Computed values

With GGA-PBEsol, we obtain for Rb2SnCd2Te4 (space group C2/m) a mean atomic volume of 35 Å^3/atom. Calculations on WV2SiC4 (space group P3m1) with r2SCAN meta-GGA yield a mean atomic volume of 11 Å^3/atom. With r2SCAN meta-GGA, we obtain for HfTiCN (space group Pmma, #51) a mean atomic volume of 11 Å^3/atom. With MACE-MPA-0 (machine-learned potential), we obtain for ScZnGaIn (space group Pmmm) a mean atomic volume of 19 Å^3/atom.